First-principles data

With r2SCAN+U, we obtain for tetragonal spinel Mn₂CoO₄ a bulk modulus B of 155 GPa.
With r²SCAN, we obtain for AlPt₁₄Ge [P4/mmm, No. 123] a bulk modulus B of 256 GPa.
Calculations on Ba5In3HfTa3O18 [P2/m] with r²SCAN yield a bulk modulus B of 163 GPa.
Calculations on AgPt2SeS2 [C2/m] with r2SCAN+rVV10 yield a bulk modulus B of 76 GPa.
Calculations on Al₆Ba₄O₁₃ [I4̄3m, No. 217] with r²SCAN yield a bulk modulus B of 87 GPa.
With r²SCAN, we obtain for Pt₂Re [P3̄m1, No. 164] a bulk modulus B of 308 GPa.
With r²SCAN, we obtain for Zn₃Ca₂BaTe₂O₁₂ [I4₁/acd, No. 142] a bulk modulus B of 117 GPa.
Calculations on In₂SrS₄ [Cccm, No. 66] with r²SCAN yield a bulk modulus B of 36 GPa.
Calculations on TaAg₃S₄ [P4̄3m, No. 215] with r²SCAN yield a bulk modulus B of 24 GPa.
With r²SCAN, we obtain for CaFeB2 [Pnma] a bulk modulus B of 95 GPa.
Calculations on pyrochlore Ir₂Nd₂O₇ with r²SCAN yield a bulk modulus B of 209 GPa.
With r2SCAN+U, we obtain for CuV2O6 [C2/c] a bulk modulus B of 67 GPa.
Calculations on Zn₃MgSe₄ [P4̄3m, No. 215] with r2SCAN+rVV10 yield a bulk modulus B of 63 GPa.
Calculations on Mg₂Li₂GeTe [R3̄m, No. 166] with r2SCAN+rVV10 yield a bulk modulus B of 41 GPa.
Calculations on Al₁₂In₄Mg₁₃ [I4̄3m, No. 217] with r²SCAN yield a bulk modulus B of 55 GPa.
With r2SCAN+U, we obtain for NiCr₃Ru₄B₈O₂₄ [R3̄, No. 148] a bulk modulus B of 209 GPa.